DFT results

monoclinic CoPdNi2Ge4 (Pm), -2.4% biaxial strain in the (001) plane by DFT (PBEsol) → longest Ge bond length in the first coordination shell 2.713 Å, out-of-plane strain normal to (001) 2.869 %